Simulation summary

r2SCAN meta-GGA run on CaLa2Ag (Immm) finished: resistivity times mean free path along worst axis = 21.7 ×10⁻¹⁶ Ω m²
r2SCAN meta-GGA run on Au2GeIn (#166) finished: resistivity times mean free path along worst axis = 9.22 ×10⁻¹⁶ Ω m²
r2SCAN meta-GGA run on InLa2P3Pd4 (#115) finished: resistivity times mean free path along worst axis = 50.7 ×10⁻¹⁶ Ω m²
r2SCAN meta-GGA run on NiS (#176) finished: resistivity times mean free path along worst axis = 33.2 ×10⁻¹⁶ Ω m²
r2SCAN+rVV10 run on Ge6InTe8 (#148) finished: resistivity times mean free path along worst axis = 65.8 ×10⁻¹⁶ Ω m²
r2SCAN meta-GGA run on AgBa2Pt4Zn3 (#115) finished: resistivity times mean free path along worst axis = 43.9 ×10⁻¹⁶ Ω m²
r2SCAN meta-GGA run on Cu3P (#164) finished: resistivity times mean free path along worst axis = 54.0 ×10⁻¹⁶ Ω m²
r2SCAN meta-GGA run on As4Ca2Ni3Pd (#115) finished: resistivity times mean free path along worst axis = 20.9 ×10⁻¹⁶ Ω m²